Simulation summary

| formula | symmetry | system | method | result |
|---|---|---|---|---|
| Al<sub>6</sub>TiLi | P4/mmm | partner: Ag(001), face: (0 0 1) | r2SCAN+rVV10 | work of adhesion to Ag(001) (r2SCAN+rVV10) 2.76 J m-2; wetting ratio with the silver (001) surface calculated using r2SCAN with the rVV10 van der Waals correction 1.08 |
| AlZnAsSe | Pmn2<sub>1</sub> | partner: Ag(001) | r2SCAN+rVV10 | work of adhesion to Ag(001) (r2SCAN+rVV10) 0.75 J m-2; wetting ratio with the silver (001) surface calculated using r2SCAN with the rVV10 van der Waals correction 0.29; interface energy with Ag(001) (r2SCAN+rVV10) 1.03 J m-2 |
| Ba4Te2I3 | P-3m1 | - | r2SCAN+rVV10 | work of adhesion to Ag(001) (r2SCAN+rVV10) 0.33 J m-2; interface energy with Ag(001) (r2SCAN+rVV10) 1.02 J m-2; wetting ratio with the silver (001) surface calculated using r2SCAN with the rVV10 van der Waals correction 0.13 |
| AlAs | - | - | r2SCAN+rVV10 | work of adhesion to Ag(001) (r2SCAN+rVV10) 1.16 J m-2; interface energy with Ag(001) (r2SCAN+rVV10) 1.10 J m-2; wetting ratio with the silver (001) surface calculated using r2SCAN with the rVV10 van der Waals correction 0.46 |